Formula; System; Theory; Mean Born effective charge of Hf [e]; Mean Born effective charge of O [e]
HfO2 with the tetragonal P42/nmc structure; film constrained in plane to the (111) net of the polar phase, biaxially strained by 0%, in its own energetically favored orientation; r2SCAN+rVV10; 5.27; -2.64